r2SCAN+rVV10 predicts that the reaction O-AlMe(OiPr)* + H2O2 → O-Al(OMe)(OiPr)* + H2O (oxidant's insertion; following O-H* + AlMe2(OiPr) → O-AlMe(OiPr)* + CH4; the grafted Al is bonded to one O and one OH of the surface) on α-cristobalite SiO₂(101) with a single-silanol surface concentration of 4.9 × 10¹⁴ cm⁻² (1.63 nm² cell) (remark: not checked against measurements) has a pre-reaction adsorption energy (negative = energetically favorable) of -0.86 eV, a reaction energy after byproduct desorption, relative to the separated reactants of -3.76 eV, a ΔE from infinitely separated reactants to infinitely separated products for the best of the sites tested of -3.84 eV, a relative energy of the adsorbed product state before desorption (separated reactants = 0) of -4.34 eV and an energy required to desorb the gaseous product of 0.58 eV.